With HSE06-D3(BJ)//r2SCAN+rVV10, we obtain for the reaction O-BMe2* + NH3 → O-BMe(NH2)* + CH4 (co-reactant's ligand exchange; following O-H* + BMe3 → O-BMe2* + CH4; the grafted B is bonded to one O of the surface) on α-cristobalite SiO2(101) with a single-silanol density of 4.9 nm⁻² (cell area 1.63 nm²) (remark: not checked against measurements) an adsorption energy before reaction (negative if bound) of -1.03 eV, a reaction energy (from the separated reactants to the separated products) of -1.29 eV, a reaction energy (from the separated reactants to the separated products, at the best site found) of -1.39 eV, a reaction energy (from the separated reactants to the adsorbed products, before desorption) of -1.48 eV and a desorption energy of the gaseous product of 0.20 eV.

With ωB97M-V//r2SCAN+rVV10 with a CCSD(T) cluster correction, we obtain for the ligand transfer F* + SiHCl(CH3)2 → Cl* + SiHF(CH3)2, which hands Cl to a top Si atom (originally bonded to 3 N and 1 F) on β-Si3N4(0001) at a coverage of 6.0 F nm⁻² plus 6.0 NH nm⁻² (1.50 nm² supercell) (remark: not checked against measurements) an adsorption energy before reaction (negative if bound) of -0.57 eV, a reaction energy (from the separated reactants to the separated products) of 0.24 eV, a reaction energy (from the separated reactants to the adsorbed products, before desorption) of -0.25 eV and a desorption energy of the gaseous product of 0.49 eV.

With rev-vdW-DF2//r2SCAN+rVV10, we obtain for the reaction Si2H6(g) → SiH3* + SiH3* (dissociative adsorption) at two top atoms that face each other across a trough (bare Si and bare Si) on H-covered Si(110) surface, apart from the reacting sites (1.25 nm² supercell) (remark: not checked against measurements) an adsorption energy before reaction (negative if bound) of -0.29 eV and a reaction energy (from the separated reactants to the product) of -2.37 eV.

Calculations on the reaction GeH3SiH3(g) + H* → SiH3* + GeH4(g) (exchange with a surface group; the molecule's Si atom gives one of its own H atoms to the leaving group, and takes the surface's) at a surface Ge atom on H-terminated Ge(001)-(2×1) (2.56 nm² supercell) with ωB97M-V//r2SCAN+rVV10 (remark: not checked against measurements) yield an adsorption energy before reaction (negative if bound) of -0.51 eV, a reaction energy (from the separated reactants to the separated products) of -0.30 eV, a reaction energy (from the separated reactants to the adsorbed products, before desorption) of -0.54 eV and a desorption energy of the gaseous product of 0.24 eV.

Calculations on the ligand transfer F* + B(CH3)3 → CH3* + BF(CH3)2, which hands CH3 to a top Hf atom (originally bonded to 5 F and 1 O) on non-crystalline HfO2 with 6.7 F atoms per square nanometre (1.19 nm² supercell) with r2SCAN+rVV10 (remark: not checked against measurements; one patch of a glass that a learned potential made; the surface is metastable, as it has a lower form) yield an adsorption energy before reaction (negative if bound) of -0.70 eV, a reaction energy (from the separated reactants to the separated products) of 0.70 eV, a reaction energy (from the separated reactants to the adsorbed products, before desorption) of 0.19 eV and a desorption energy of the gaseous product of 0.51 eV.

With RPBE//r2SCAN+rVV10, we obtain for the etch step (*Ge)(*Si)(*SiH)GeH + HCl(g) → (*Ge)(*Si)GeHCl + *SiH2 (HCl breaking the Ge-Si dimer bond) on dimerized Si0.5Ge0.5(100)-(2×1) with all dimer atoms singly capped by hydrogen (Ge centre, starting bond lengths Ge–H 1.54 Å, Ge–Si 2.40 Å, Ge–Si 2.46 Å, Ge–Ge 2.44 Å, 2.46 Å bond cleaved, surface area per cell 1.22 nm²) (remark: not checked against measurements; one random arrangement of the alloy) an adsorption energy before reaction (negative if bound) of 0.13 eV and a reaction energy (from the separated reactants to the product) of -0.24 eV.